[harmonic transition-state theory on RPBE//rev-vdW-DF2] bond scission of adsorbed CH2COH that gives CH2CO* and H* on iridium (111): log10(kf/s⁻¹) at 200 °C = 7.2, log10(kf/s⁻¹) at 300 °C = 8.2, log10(kf/s⁻¹) at 400 °C = 8.9, log10 kb (s⁻¹ per site, unit coverages) at 300 °C = 8.4
[harmonic transition-state theory on optB88-vdW//rev-vdW-DF2] the reaction SiH4* → SiH3* + H* on Mo(110) precovered with 3.6 Br per nm², 1.12 nm² cell (remark: the same calculation in rev-vdW-DF2 missed its lab check on clean surfaces' barriers; an adsorbed state may be short-lived; it may split as it lands): log10(kf/s⁻¹) at 200 °C = 12.4, log10(kf/s⁻¹) at 300 °C = 12.5, log10(kf/s⁻¹) at 400 °C = 12.5
[harmonic transition-state theory on rev-vdW-DF2] Al(N(CH3)2)2Br → Al(N(CH3)2)Br + N(CH3)2 (all species adsorbed, Al3Sc(111), Al/Sc termination) (remark: this method missed its lab check on barriers): log10(kf/s⁻¹) at 200 °C = 6.9, log10(kf/s⁻¹) at 300 °C = 8.0, log10(kf/s⁻¹) at 400 °C = 8.8, log10 kb (s⁻¹ per site, unit coverages) at 300 °C = 7.7, base-10 logarithm of the reactive sticking coefficient at 300 °C = 0.0
[harmonic transition-state theory on RPBE//rev-vdW-DF2] CNC(CH2)NC* → CH2CNC* + CN* on Ru(0001) precovered with 3.9 N atoms/nm², supercell area of 1.02 nm² (remark: the layer rearranges into a higher form than its reference, and a lower one may exist; the search may have missed a lower arrangement of the layer): log10(kf/s⁻¹) at 200 °C = 2.8, log10(kf/s⁻¹) at 300 °C = 4.7, log10(kf/s⁻¹) at 400 °C = 6.1, log10 kb (s⁻¹ per site, unit coverages) at 300 °C = 4.1
[harmonic transition-state theory on optB88-vdW//rev-vdW-DF2] CH2NH* dissociation to CH2N* + H* on the NiAl(110) surface exposing both Al and Ni (remark: the same calculation in rev-vdW-DF2 missed its lab check on barriers): log10(kf/s⁻¹) at 200 °C = 3.5, log10(kf/s⁻¹) at 300 °C = 5.3, log10(kf/s⁻¹) at 400 °C = 6.5, log10 kb (s⁻¹ per site, unit coverages) at 300 °C = 1.6, base-10 logarithm of the reactive sticking coefficient at 300 °C = -2.5
[harmonic transition-state theory on r2SCAN+rVV10//rev-vdW-DF2] TaF5* + AlCl2* → TaF4* + AlCl2F* step on the (110) surface of Al3Ta with Al termination (remark: the same calculation in rev-vdW-DF2 missed its lab check on barriers): log10 of the site-normalized forward rate constant in s⁻¹ at unit coverages, 200 °C = 12.1, log10 of the site-normalized forward rate constant in s⁻¹ at unit coverages, 300 °C = 12.2, log10 of the site-normalized forward rate constant in s⁻¹ at unit coverages, 400 °C = 12.2, log10 kb (s⁻¹ per site, unit coverages) at 300 °C = 4.5
[harmonic transition-state theory on RPBE//rev-vdW-DF2] SiH3Br* → SiH2Br* + H* on the Si-terminated tetragonal MoSi2(112) surface (remark: the reactant is unbound in this method, so this means little): log10(kf/s⁻¹) at 200 °C = 6.5, log10(kf/s⁻¹) at 300 °C = 7.3, log10(kf/s⁻¹) at 400 °C = 7.9
[harmonic transition-state theory on RPBE//rev-vdW-DF2] the reaction CH3C(CH3)N* → CH3C(CH2)N* + H* on Ni(111): log10(kf/s⁻¹) at 200 °C = 2.4, log10(kf/s⁻¹) at 300 °C = 4.2, log10(kf/s⁻¹) at 400 °C = 5.4, log10 kb (s⁻¹ per site, unit coverages) at 300 °C = 7.3
[harmonic transition-state theory on rev-vdW-DF2] surface reaction SiCl2N(C(CH3)(NCH3))(CH3)(ads) → Me-amd(ads) + SiCl2(ads) on CoSi(100) (Co/Si termination), Me-amd: N,N'-dimethylacetamidinate (remark: this method missed its lab check on barriers): log10(kf/s⁻¹) at 200 °C = 7.3, log10(kf/s⁻¹) at 300 °C = 8.3, log10(kf/s⁻¹) at 400 °C = 9.0, log10 kb (s⁻¹ per site, unit coverages) at 300 °C = 8.5
[harmonic transition-state theory on rev-vdW-DF2] elementary step *Ta(N(CH3)2)5 → *Ta(N(CH3)2)4 + *N(CH3)2 over the Si-terminated TaSi2 (10-12) facet (remark: this method missed its lab check on barriers): log10(kf/s⁻¹) at 200 °C = 4.6, log10(kf/s⁻¹) at 300 °C = 5.5, log10(kf/s⁻¹) at 400 °C = 6.2, log10 kb (s⁻¹ per site, unit coverages) at 300 °C = -7.8, base-10 logarithm of the reactive sticking coefficient at 300 °C = -4.7
[harmonic transition-state theory on rev-vdW-DF2] NH* → H* + N* on Al/Rh-terminated RhAl(110) (remark: this method missed its lab check on barriers): log10(kf/s⁻¹) at 200 °C = -3.8, log10(kf/s⁻¹) at 300 °C = -0.8, log10(kf/s⁻¹) at 400 °C = 1.3, log10 kb (s⁻¹ per site, unit coverages) at 300 °C = 3.6
[harmonic transition-state theory on r2SCAN+rVV10//rev-vdW-DF2] the reaction HCN* → CN* + H* on Co/Si-terminated CoSi2(110) (remark: the same calculation in rev-vdW-DF2 missed its lab check on barriers): log10(kf/s⁻¹) at 200 °C = 2.8, log10(kf/s⁻¹) at 300 °C = 4.6, log10(kf/s⁻¹) at 400 °C = 5.9, log10 kb (s⁻¹ per site, unit coverages) at 300 °C = 5.3, base-10 logarithm of the reactive sticking coefficient at 300 °C = 0.0
[harmonic transition-state theory on RPBE//rev-vdW-DF2] C2H6* -> C2H5* + H* on PtSi(011) with Si termination, in the b < a < c setting (remark: the reactant is unbound in this method, so this means little): log10(kf/s⁻¹) at 200 °C = -2.4, log10(kf/s⁻¹) at 300 °C = -0.1, log10(kf/s⁻¹) at 400 °C = 1.6
[harmonic transition-state theory on r2SCAN+rVV10//rev-vdW-DF2] the reaction Ti(CH3)2* + H* → Ti(CH3)* + CH4* on Si-terminated TiSi(210) (axes b < c < a) (remark: the same calculation in rev-vdW-DF2 missed its lab check on barriers; the saddle is only one stage's, and another may be higher; a lower minimum lies just before the saddle; DFT didn't follow the whole path): log10 of the site-normalized forward rate constant in s⁻¹ at unit coverages, 200 °C = 4.8, log10 of the site-normalized forward rate constant in s⁻¹ at unit coverages, 300 °C = 6.2, log10 of the site-normalized forward rate constant in s⁻¹ at unit coverages, 400 °C = 7.3
[harmonic transition-state theory on optB88-vdW//rev-vdW-DF2] the reaction AlH(CH3)Cl* → AlH(CH3)* + Cl* on Al/Ir-terminated IrAl(110) (remark: the same calculation in rev-vdW-DF2 missed its lab check on barriers; a bond is so stretched that an adsorbate may be little more than its pieces): log10(kf/s⁻¹) at 200 °C = 9.5, log10(kf/s⁻¹) at 300 °C = 10.0, log10(kf/s⁻¹) at 400 °C = 10.4, log10 kb (s⁻¹ per site, unit coverages) at 300 °C = 11.9
[harmonic transition-state theory on r2SCAN+rVV10//rev-vdW-DF2] Cl atom transfer from adsorbed SiClF2 to the Si-terminated Mo3Si(110) surface, leaving SiF2* (remark: the same calculation in rev-vdW-DF2 missed its lab check on barriers): log10(kf/s⁻¹) at 200 °C = 8.0, log10(kf/s⁻¹) at 300 °C = 8.9, log10(kf/s⁻¹) at 400 °C = 9.6, log10 kb (s⁻¹ per site, unit coverages) at 300 °C = 11.6
[harmonic transition-state theory on RPBE//rev-vdW-DF2] the reaction SiF2I2* → SiF2I* + I* on Si-terminated NbSi2(10-12) (remark: the saddle is mainly another motion than the bond's breaking; the reactant is unbound in this method, so this means little): log10(kf/s⁻¹) at 200 °C = 9.9, log10(kf/s⁻¹) at 300 °C = 10.3, log10(kf/s⁻¹) at 400 °C = 10.7
[harmonic transition-state theory on r2SCAN+rVV10//rev-vdW-DF2] SiClN(CH3)2* dissociation to SiN(CH3)2* + Cl* on the Ti5Si3(0001) surface exposing both Si and Ti (remark: the same calculation in rev-vdW-DF2 missed its lab check on barriers; run without spin, with rev-vdW-DF2's change with spin added; the program warned about an electronic state): log10(kf/s⁻¹) at 200 °C = -1.1, log10(kf/s⁻¹) at 300 °C = 1.4, log10(kf/s⁻¹) at 400 °C = 3.2, log10 kb (s⁻¹ per site, unit coverages) at 300 °C = -7.2
[harmonic transition-state theory on rev-vdW-DF2] the reaction COH* → OH* + C* on Al-terminated θ-CuAl2(001) (remark: this method missed its lab check on barriers): log10(kf/s⁻¹) at 200 °C = 8.7, log10(kf/s⁻¹) at 300 °C = 9.4, log10(kf/s⁻¹) at 400 °C = 9.9, log10 kb (s⁻¹ per site, unit coverages) at 300 °C = -4.3
[harmonic transition-state theory on optB88-vdW//rev-vdW-DF2] reaction Ta(HN(CH3)2)(N(CH3)2)3(NH)* → Ta(N(CH3)2)3(NH)* + HN(CH3)2* on N-terminated ε-TaN(10-11) (remark: the same calculation in rev-vdW-DF2 missed its lab check on barriers): log10(kf/s⁻¹) at 200 °C = 9.5, log10(kf/s⁻¹) at 300 °C = 10.1, log10(kf/s⁻¹) at 400 °C = 10.5, log10 kb (s⁻¹ per site, unit coverages) at 300 °C = -11.0
[harmonic transition-state theory on RPBE//rev-vdW-DF2] reaction AlCpI* → AlI* + (Cp)* on Al-terminated γ-TiAl(110): log10(kf/s⁻¹) at 200 °C = 8.5, log10(kf/s⁻¹) at 300 °C = 9.2, log10(kf/s⁻¹) at 400 °C = 9.7, log10 kb (s⁻¹ per site, unit coverages) at 300 °C = 9.5
[harmonic transition-state theory on rev-vdW-DF2] cyclo[CH2CHCHCHCHCH]* → C6H6* + H* on Rh(111) (remark: this method missed its lab check on barriers): log10(kf/s⁻¹) at 200 °C = 10.4, log10(kf/s⁻¹) at 300 °C = 10.8, log10(kf/s⁻¹) at 400 °C = 11.2, log10 kb (s⁻¹ per site, unit coverages) at 300 °C = 4.7
[harmonic transition-state theory on rev-vdW-DF2] Al(CH3)2Cl2* + RuCl3* → Ru(CH3)Cl3* + Al(CH3)Cl2* step on the (100) surface of RuAl with Al termination (remark: this method missed its lab check on barriers; a bond is so stretched that an adsorbate may be little more than its pieces; the barrier may be far too high, as the path may not begin at the reactant's lowest pose; only an estimate, as no saddle converged): log10 of the site-normalized forward rate constant in s⁻¹ at unit coverages, 200 °C = 1.7, log10 of the site-normalized forward rate constant in s⁻¹ at unit coverages, 300 °C = 3.6, log10 of the site-normalized forward rate constant in s⁻¹ at unit coverages, 400 °C = 4.9
[harmonic transition-state theory on optB88-vdW//rev-vdW-DF2] the reaction CH3I* → CH3* + I* on Si-terminated MnP-type RhSi(011) (axes b < a < c) (remark: the same calculation in rev-vdW-DF2 missed its lab check on barriers): log10(kf/s⁻¹) at 200 °C = 6.6, log10(kf/s⁻¹) at 300 °C = 7.5, log10(kf/s⁻¹) at 400 °C = 8.2, log10 kb (s⁻¹ per site, unit coverages) at 300 °C = -6.1, base-10 logarithm of the reactive sticking coefficient at 300 °C = -1.6